Task: estimate the DFT-HSE06 result for Ge_Te in ZnTe.
Answer: FWHM at 300 K of the luminescence from electron capture by a centre of charge -1 0.33 eV

Task: estimate the DFT-HSE06 result for Pt_Si in 3C-SiC.
Answer: emission bandwidth at 300 K for hole capture by a center of charge 0 0.38 eV

Q: What does DFT-HSE06 give for Nᵢ in tungstenite (WS₂) in P6₃/mmc, no. 194 (remark: a lower state may be missing; this method missed its lab check on levels)?
A: The FWHM at 300 K of the luminescence from electron capture by a centre of charge 0 is 0.22 eV.

Task: estimate the DD-RSH-CAM result for F_O in cubic Sc₂O₃ in Ia3̄, no. 206 (remark: a charge may not be stable; this method missed its lab check on levels).
Answer: emission bandwidth at 300 K for hole capture by a center of charge 0 0.74 eV

Task: estimate the DFT-HSE06 result for Cd_Si in Si.
Answer: FWHM at 300 K of the luminescence from electron capture by a centre of charge 0 0.23 eV

Q: What does DD-RSH-CAM give for interstitial Ni in MgO in Fm-3m (remark: a lower state may be missing; this method missed its lab check on levels)?
A: The FWHM at 300 K of the luminescence from electron capture by a centre of charge +2 is 0.87 eV.

Q: What does DD-RSH-CAM give for Cuᵢ in tetragonal perovskite BaTiO₃ (remark: the perfect host is probably unstable at 0 K; a lower state may be missing; this method missed its lab check on levels)?
A: The FWHM at 300 K of the luminescence from electron capture by a centre of charge +3 is 0.80 eV.

Task: estimate the DD-RSH-CAM result for interstitial Zn in ceria (CeO2) in Fm-3m (remark: a lower state may be missing; this method missed its lab check on levels).
Answer: emission bandwidth at 300 K for hole capture by a center of charge +1 0.67 eV

Task: estimate the DFT-HSE06 result for Coᵢ in GaN (remark: a lower state may be missing; this method missed its lab check on levels).
Answer: FWHM at 300 K of the luminescence from electron capture by a centre of charge +2 0.54 eV

Task: estimate the DD-RSH-CAM result for Rh_Ga in CuAu-I GaAlAs₂ (ordered phase of the alloy).
Answer: FWHM at 300 K of the luminescence from electron capture by a centre of charge 0 0.23 eV

Q: What does DD-RSH-CAM give for Clᵢ in anatase (TiO₂) (remark: a lower state may be missing; a charge may not be stable; this method missed its lab check on levels)?
A: The emission bandwidth at 300 K for hole capture by a center of charge -1 is 0.78 eV.

Q: What does DD-RSH-CAM give for W_Hf in CdI2-type HfS₂?
A: The emission bandwidth at 300 K for hole capture by a center of charge -1 is 0.36 eV.

Task: estimate the DFT-HSE06 result for Ta_Ge in rutile GeO₂ (remark: this method missed its lab check on levels).
Answer: emission bandwidth at 300 K for hole capture by a center of charge 0 0.66 eV

Q: What does DD-RSH-CAM give for Hf_C in diamond (C)?
A: The FWHM at 300 K of the luminescence from electron capture by a centre of charge +1 is 0.46 eV.

Task: estimate the DD-RSH-CAM result for Bi_In in InAl₇N₈ in Cm, no. 8 (ordered phase of the alloy).
Answer: FWHM at 300 K of the luminescence from electron capture by a centre of charge +2 0.65 eV

Q: What does DFT-HSE06 give for P_Se in ZnSe (remark: not checked against measurements)?
A: The FWHM at 300 K of the luminescence from electron capture by a centre of charge 0 is 0.32 eV.

Q: What does DFT-HSE06 give for Bi_Ga in monoclinic Ga₂O₃ (at the 4i position with 6 O nearest neighbours at 2.00 Å on average) (remark: a charge may not be stable)?
A: The FWHM at 300 K of the luminescence from electron capture by a centre of charge +1 is 0.68 eV.

Task: estimate the DD-RSH-CAM result for P_O in wurtzite BeO (remark: this method missed its lab check on levels).
Answer: FWHM at 300 K of the luminescence from electron capture by a centre of charge 0 0.88 eV

Task: estimate the DD-RSH-CAM result for Sc on Mg's site in rutile MgF2 in P42/mnm (remark: this method missed its lab check on levels).
Answer: emission bandwidth at 300 K for hole capture by a center of charge 0 0.88 eV

Q: What does DFT-HSE06 give for Pd_Y in cubic Y₂O₃ in Ia3̄, no. 206 (site 8a, first coordination shell 6 × O, average site–O distance 2.28 Å)?
A: The FWHM at 300 K of the luminescence from electron capture by a centre of charge 0 is 0.78 eV.

Q: What does DD-RSH-CAM give for Ir_Al in AlN?
A: The emission bandwidth at 300 K for hole capture by a center of charge -1 is 0.63 eV.

Q: What does DFT-HSE06 give for Mo on Al's site in MgAl2O4 spinel in Fd-3m?
A: The FWHM at 300 K of the luminescence from electron capture by a centre of charge +1 is 0.77 eV.

Task: estimate the DD-RSH-CAM result for N_O in bixbyite In₂O₃ (remark: this method missed its lab check on levels).
Answer: emission bandwidth at 300 K for hole capture by a center of charge -1 0.61 eV

Q: What does DD-RSH-CAM give for F_O in B-Nb₂O₅ in C2/c, no. 15 (8f Wyckoff site, 2 Nb neighbours, mean distance 1.94 Å) (remark: this method missed its lab check on levels)?
A: The emission bandwidth at 300 K for hole capture by a center of charge 0 is 0.73 eV.

Q: What does DD-RSH-CAM give for Zn_Zr in ZrO₂ in P4₂/nmc, no. 137?
A: The FWHM at 300 K of the luminescence from electron capture by a centre of charge +1 is 0.82 eV.

Task: estimate the DD-RSH-CAM result for Ptᵢ in InP (remark: a lower state may be missing; this method missed its lab check on levels).
Answer: FWHM at 300 K of the luminescence from electron capture by a centre of charge +1 0.25 eV

Q: What does DD-RSH-CAM give for La_Ge in zinc-blende GeSi (remark: not converged with the cell's size; a charge may not be stable; this method missed its lab check on levels)?
A: The FWHM at 300 K of the luminescence from electron capture by a centre of charge 0 is 0.24 eV.

Task: estimate the DD-RSH-CAM result for Au_Sn in rutile SnO₂ (remark: a lower state may be missing).
Answer: emission bandwidth at 300 K for hole capture by a center of charge 0 0.71 eV

Q: What does DD-RSH-CAM give for Crᵢ in α-AlF₃ (remark: a lower state may be missing; this method missed its lab check on levels)?
A: The emission bandwidth at 300 K for hole capture by a center of charge +1 is 0.86 eV.

Task: estimate the DD-RSH-CAM result for Crᵢ in α-quartz SiO₂ (remark: a lower state may be missing; this method missed its lab check on levels).
Answer: emission bandwidth at 300 K for hole capture by a center of charge +1 0.82 eV

Task: estimate the DFT-HSE06 result for Fe_Al in ScAl₇N₈ in Cm, no. 8 (ordered-alloy cell, site 2a, N coordination number 4, mean interatomic distance to these N atoms 1.91 Å) (remark: this method missed its lab check on levels).
Answer: emission bandwidth at 300 K for hole capture by a center of charge -1 0.58 eV

Q: What does DFT-HSE06 give for interstitial Pd in alpha-Si3N4 in P31c (remark: a lower state may be missing; this method missed its lab check on levels)?
A: The FWHM at 300 K of the luminescence from electron capture by a centre of charge +1 is 0.62 eV.